r2SCAN run on MgZr4N5 in Immm, #71 finished: longest distance from Mg to its first shell of neighbours = 2.272 Å